| Compound | Space group | Case | Functional | Result |
|---|---|---|---|---|
| alpha-SnO | - | two-dimensional (2D) nanosheet, 2 ML | rev-vdW-DF2 | cleaving energy 0.4 J/m^2 |
| AgCuNi2Y4Mg2 | Amm2 | - | DFT-PBE | V/N 22 Å³ per atom |